Within optB88-vdW//rev-vdW-DF2, the surface reaction SiH4* → SiH3* + H* over Si-terminated CoSi2(111) with a preadsorbed cyclopentadienyl density of 2.7 per nm² (surface cell area 1.49 nm²) (remark: the same calculation in rev-vdW-DF2 missed its lab check on clean surfaces' barriers; the barrier may be too high, as the path starts above the reactants' lowest state; the layer rearranges into a higher form than its reference, and a lower one may exist; the search may have missed a lower arrangement of the layer; the saddle is mainly another motion than the bond's breaking) is found to have an activation energy from the adsorbed reactant of 0.45 eV, a reverse activation energy relative to the separately adsorbed products of 1.16 eV and an apparent activation energy relative to the gas-phase reactant of 0.13 eV.
the reaction Mo(CH3NCH2)(N(CH3)2)3* → Mo(N(CH3)2)3* + CH3NCH2* on Mo/Si-terminated tetragonal MoSi2(110) was studied in RPBE//rev-vdW-DF2, where its activation energy from the adsorbed reactant equals 0.73 eV.
the reaction Ru(CH2CHCHCH2)(CO)3* → Ru(CO)3* + CH2CHCHCH2* on Ru(0001) precovered with 1.9 CH2CHCHCH2 per nm² (1.59 nm² cell) was studied in RPBE//rev-vdW-DF2 (remark: a ligand is bound by another atom than usual), where its activation energy from the adsorbed reactant equals 0.98 eV.
the elementary step HCN* → CN* + H* over Al/Ir-terminated IrAl(110) with 15.6 Al adatoms per nm² (surface cell area 1.02 nm²) was studied in rev-vdW-DF2 (remark: this method missed its lab check on clean surfaces' barriers), where its activation energy from the adsorbed reactant equals 1.83 eV, its apparent activation energy relative to the gas-phase reactant equals 0.12 eV and its ΔETS relative to the clean surface (gas-phase reference for both) equals 0.47 eV.
C2H5* dissociation to CH3CH* + H* at the (100) surface of rhodium was studied in RPBE//rev-vdW-DF2, where its activation energy from the adsorbed reactant equals 0.31 eV.
Within RPBE//rev-vdW-DF2, cyclo[CCCH2CH2CCCH2CH2]_ads → cyclo[CCCH2CH2CCCH2CH]_ads + H_ads at the iridium (100) surface is found to have an activation energy from the adsorbed reactant of 0.88 eV.
Within r²SCAN+rVV10//rev-vdW-DF2, the dissociation of SiH2I2* into SiH2I* and I* on the Si-terminated NiSi2(111) surface precovered with 15.6 Si atoms/nm² (surface cell area 1.15 nm²) (remark: the same calculation in rev-vdW-DF2 missed its lab check on clean surfaces' barriers) is found to have an activation energy from the adsorbed reactant of 0.41 eV, an apparent activation energy relative to the gas-phase reactant of -0.09 eV and a ΔETS relative to the clean surface (gas-phase reference for both) of 0.14 eV.
Within optB88-vdW//rev-vdW-DF2, the reaction AlCpI2* → AlCpI* + I* on Al-terminated Ni2Al3(10-11) (remark: the same calculation in rev-vdW-DF2 missed its lab check; an adsorbate's ring lies on the surface, and has nearly left its metal) is found to have an activation energy from the adsorbed reactant of 0.10 eV.
Within RPBE//rev-vdW-DF2, the surface reaction SiH4* ⟶ SiH3* + H* over Si-terminated MnP-type RhSi (011) (b < a < c) bearing 15.2 Si per nm² of precoverage (surface cell area 1.58 nm²) (remark: the reactant is unbound in this method, so this means little) is found to have an activation energy from the adsorbed reactant of 0.81 eV.
Within RPBE//rev-vdW-DF2, the reaction cyclo[CH(SiCl2)CHCHCHCH]* → (Cp)* + SiCl2* on Si-terminated Mo5Si3(110) is found to have an activation energy from the adsorbed reactant of 0.83 eV.
Within optB88-vdW//rev-vdW-DF2, the reaction AlH3(N(CH3)3)* → AlH3* + N(CH3)3* on Mo(110) precovered with 2.3 (Cp) per nm² (surface cell area 1.75 nm²) (remark: the same calculation in rev-vdW-DF2 missed its lab check on clean surfaces' barriers; it may split as it lands) is found to have an activation energy from the adsorbed reactant of 0.90 eV.
Within r²SCAN+rVV10//rev-vdW-DF2, the reaction Al(Me-amd)Cl* → Al(Me-amd)* + Cl* on Al/Cu-terminated η2-CuAl(001) (axes b < c < a) (Me-amd: N,N'-dimethylacetamidinate) (remark: the same calculation in rev-vdW-DF2 missed its lab check) is found to have an activation energy from the adsorbed reactant of 1.36 eV.
Within optB88-vdW//rev-vdW-DF2, the reaction Ti(C6H6)* → Ti(cyclo[CCHCHCHCHCH])* + H* on Si/Ti-terminated Ti5Si3(0001) (remark: the same calculation in rev-vdW-DF2 missed its lab check; the program warned about an electronic state) is found to have an activation energy from the adsorbed reactant of 0.79 eV.
the surface reaction CH2C(CH2)N_ads → CH2C(CH)N_ads + H_ads on NiSi(010) terminated by both Ni and Si atoms (axis convention b < a < c) was studied in optB88-vdW//rev-vdW-DF2 (remark: the same calculation in rev-vdW-DF2 missed its lab check; the surface itself rearranges), where its activation energy from the adsorbed reactant equals 1.25 eV.
Ru(C2H5)Cl3* dissociation into RuCl3* and C2H5* on the Al/Ru-terminated RuAl(110) surface was studied in r²SCAN+rVV10//rev-vdW-DF2 (remark: the same calculation in rev-vdW-DF2 missed its lab check; the slab's lower magnetic state isn't used; further bonds break past the saddle), where its activation energy from the adsorbed reactant equals 0.60 eV.
the reaction AlH3(N(CH3)3)* → AlH3* + N(CH3)3* on Al/Ni-terminated NiAl(110) precovered with 2.4 dmap per nm² (1.64 nm² cell, dmap: 1-dimethylamino-2-propoxide) was studied in rev-vdW-DF2 (remark: this method missed its lab check on clean surfaces' barriers; the layer has a lower arrangement that the search missed; the barrier may be far too high, as the path may not begin at the reactant's lowest pose), where its activation energy from the adsorbed reactant equals 0.88 eV.
Within r²SCAN+rVV10//rev-vdW-DF2, the reaction SiH4* → SiH3* + H* on Si-terminated C54-TiSi2(111) precovered with 15.4 F per nm² (1.36 nm² cell) (remark: the same calculation in rev-vdW-DF2 missed its lab check on clean surfaces' barriers; the surface itself rearranges; the layer rearranges into a lower form than its reference; the layer has a lower arrangement that the search missed; counts from the reactant's rearranged layer; may include a further rebuilding of the surface; the barrier may be too low, as DFT didn't follow the whole path) is found to have an activation energy from the adsorbed reactant of 1.31 eV.
Within RPBE//rev-vdW-DF2, the surface reaction CH3CHNCH3* → CH3CNCH3* + H* over θ-CuAl2(101) (Al/Cu termination) is found to have an activation energy from the adsorbed reactant of 0.78 eV and an apparent activation energy relative to the gas-phase reactant of 0.50 eV.
Within r²SCAN+rVV10//rev-vdW-DF2, CH3CH2OH* dissociation to CH2CH2OH* + H* at the (111) surface of platinum (remark: the same calculation in rev-vdW-DF2 missed its lab check) is found to have an activation energy from the adsorbed reactant of 0.68 eV and an apparent activation energy relative to the gas-phase reactant of -0.19 eV.
Within RPBE//rev-vdW-DF2, the reaction Al(CH3)2ClF* → Al(CH3)2Cl* + F* on Al-terminated D023-ZrAl3(110) is found to have an activation energy from the adsorbed reactant of 1.12 eV.
Within r²SCAN+rVV10//rev-vdW-DF2, the reaction Hf(CH3O)(MeCp)2(CH3)* → Hf(CH3O)(MeCp)2* + CH3* on Si-terminated HfSi(210) (axes b < c < a) (remark: the same calculation in rev-vdW-DF2 missed its lab check) is found to have an activation energy from the adsorbed reactant of 0.65 eV and an apparent activation energy relative to the gas-phase reactant of -1.43 eV.
the reaction SiH3Cl* → SiH3* + Cl* on Co/Si-terminated CoSi(100) precovered with 0.6 iPr-dad per nm² (1.56 nm² cell, iPr-dad: 1,4-diisopropyl-1,4-diazabutadiene) was studied in rev-vdW-DF2 (remark: this method missed its lab check on clean surfaces' barriers; it may split as it lands), where its activation energy from the adsorbed reactant equals 0.38 eV.
Within RPBE//rev-vdW-DF2, CH3CHCH2* → CH2CHCH2* + H* on Al/Co-terminated CoAl(110) with 6.6 preadsorbed AlCl per nm² (surface cell area 0.91 nm²) (remark: the layer rearranges into a higher form than its reference, and a lower one may exist; the reactant is unbound in this method, so this means little) is found to have an activation energy from the adsorbed reactant of 1.31 eV.